DFT results

Within r2SCAN+rVV10, Hf1 P2 Se6 in R3, no. 146 (absolute temperature 600 K) is found to have a lattice thermal conductivity (a) of 1.7 W/(m K), a lattice thermal conductivity (b) of 1.7 W/(m K) and a lattice thermal conductivity (c) of 0.47 W/(m K).
Ba2 C2 F3 O6 Y1 in Pbcn, no. 60 (absolute temperature 300 K) was studied in DFT-r2SCAN, where its lattice thermal conductivity (a) equals 1.6 W/(m K), its lattice thermal conductivity (b) equals 1.7 W/(m K) and its lattice thermal conductivity (c) equals 1.6 W/(m K).